Relaxed structures from a DFT study of interstitial F at the Σ5 (210)[001] symmetric tilt grain boundary in L12 Al3Sc

They can include metastable forms and reference structures, such as a clean host or a free molecule. Learned potentials proposed many of the starting structures, and made any amorphous part.

A slab (126 Al and 42 Sc atoms), relaxed in r2SCAN with the first 24 atoms held:
168
Lattice="12.2598 0 0 0 9.1379 0 0 0 38.92" pbc="T T F"
Al 0.001 6.84 17.536
Al 4.088 6.84 17.536
Al 8.174 6.84 17.536
Al 2.044 8.568 18.208
Al 6.131 8.568 18.208
Al 10.217 8.568 18.208
Sc 0.001 3.914 18.576
Sc 4.088 3.914 18.576
Sc 8.174 3.914 18.576
Al 2.044 6.105 19.265
Al 6.131 6.105 19.265
Al 10.217 6.105 19.265
Al 2.044 1.536 19.653
Al 6.131 1.536 19.653
Al 10.217 1.536 19.653
Sc 0.001 8.483 20.342
Sc 4.088 8.483 20.342
Sc 8.174 8.483 20.342
Al 2.044 3.999 20.71
Al 6.131 3.999 20.71
Al 10.217 3.999 20.71
Al 0.001 2.271 21.382
Al 4.088 2.271 21.382
Al 8.174 2.271 21.382
Al 2.038 7.72 6.492
Al 6.125 7.72 6.492
Al 10.211 7.72 6.492
Sc 4.082 0.464 7.273
Sc 8.169 0.464 7.273
Sc 12.256 0.464 7.273
Al 2.037 5.133 7.479
Al 6.124 5.133 7.479
Al 10.21 5.133 7.479
Al 4.082 6.811 8.111
Al 8.169 6.811 8.112
Al 12.255 6.811 8.112
Al 2.041 2.31 8.267
Al 6.128 2.31 8.268
Al 10.214 2.31 8.267
Al 2.04 8.658 9.119
Al 6.126 8.658 9.12
Al 10.213 8.658 9.119
Sc 4.083 4.13 9.239
Sc 8.169 4.13 9.239
Sc 12.256 4.13 9.239
Al 4.083 1.379 10.037
Al 8.17 1.379 10.037
Al 12.256 1.379 10.037
Al 2.039 5.966 10.127
Al 6.126 5.966 10.127
Al 10.212 5.966 10.127
Al 2.04 3.199 11.014
Al 6.127 3.199 11.014
Al 10.213 3.199 11.014
Sc 4.083 7.789 11.018
Sc 8.169 7.789 11.018
Sc 12.256 7.789 11.018
Al 2.041 0.477 11.906
Al 6.127 0.477 11.906
Al 10.214 0.477 11.906
Al 4.083 5.046 11.952
Al 8.169 5.046 11.952
Al 12.256 5.046 11.952
Sc 4.084 2.3 12.839
Sc 8.17 2.3 12.838
Sc 12.257 2.299 12.838
Al 2.041 6.866 12.859
Al 6.128 6.867 12.859
Al 10.214 6.867 12.859
Al 2.041 4.129 13.799
Al 6.128 4.129 13.799
Al 10.214 4.129 13.799
Al 4.084 8.695 13.765
Al 8.17 8.696 13.765
Al 12.257 8.695 13.765
Al 2.04 1.37 14.645
Al 6.127 1.369 14.644
Al 10.213 1.37 14.644
Sc 4.085 5.964 14.72
Sc 8.171 5.965 14.721
Sc 12.258 5.965 14.72
Al 4.086 3.232 15.619
Al 8.172 3.232 15.619
Al 12.259 3.232 15.618
Al 2.041 7.781 15.586
Al 6.127 7.781 15.586
Al 10.214 7.781 15.586
Sc 0 0.467 16.506
Sc 4.086 0.467 16.507
Sc 8.173 0.467 16.506
Al 2.042 5.038 16.596
Al 6.129 5.037 16.596
Al 10.215 5.037 16.596
Al 2.043 2.37 17.192
Al 6.13 2.37 17.193
Al 10.217 2.369 17.192
Al 2.046 6.939 21.725
Al 6.129 6.939 21.725
Al 10.215 6.939 21.725
Al 2.045 0.47 22.322
Al 6.128 0.469 22.323
Al 10.215 0.47 22.322
Sc 0 5.038 22.412
Sc 4.088 5.037 22.413
Sc 8.17 5.037 22.413
Al 2.045 3.213 23.332
Al 6.125 3.213 23.337
Al 10.212 3.213 23.331
Al 0.001 7.805 23.296
Al 4.085 7.803 23.301
Al 8.171 7.803 23.298
Sc 0.001 1.401 24.189
Sc 4.085 1.397 24.205
Sc 8.168 1.396 24.202
Al 2.044 5.941 24.274
Al 6.126 5.94 24.277
Al 10.212 5.942 24.27
Al 12.258 4.131 25.149
Al 2.04 8.703 25.125
Al 6.122 8.7 25.127
Al 10.216 8.7 25.118
Al 4.085 4.129 25.161
Al 8.171 4.128 25.154
Al 2.047 2.3 26.064
Al 6.122 2.297 26.071
Al 10.217 2.298 26.059
Sc 0.002 6.875 26.067
Sc 4.081 6.874 26.082
Sc 8.168 6.875 26.076
Al 4.086 0.477 26.986
Al 8.16 0.479 26.966
Al 12.257 0.48 26.956
Al 6.125 5.045 27.005
Al 2.049 5.055 27.02
Al 10.212 5.051 27.002
Sc 0.009 3.237 27.877
Sc 4.08 3.22 27.923
Sc 8.165 3.217 27.903
Al 2.035 7.78 27.914
Al 6.114 7.776 27.917
Al 10.223 7.773 27.896
Al 2.033 1.395 28.797
Al 6.113 1.393 28.828
Al 10.214 1.395 28.783
Al 8.16 5.949 28.862
Al 0.001 5.968 28.856
Al 4.082 5.963 28.879
Al 10.204 4.102 29.739
Sc 4.042 8.706 29.737
Sc 8.179 8.686 29.665
Sc 12.256 8.7 29.698
Al 6.149 4.092 29.786
Al 2.062 4.083 29.852
Al 12.224 2.316 30.544
Al 10.21 6.859 30.637
Al 2.024 6.832 30.688
Al 6.141 6.901 30.663
Al 8.184 2.216 30.795
Al 4.079 2.256 30.841
Al 10.162 0.475 31.49
Al 6.147 0.559 31.457
Al 2.018 0.563 31.567
Sc 8.192 5.016 31.624
Sc 12.198 4.991 31.577
Sc 4.165 5.058 31.605
Al 6.133 3.132 32.405
Al 10.24 3.089 32.44
Al 12.197 1.314 32.964
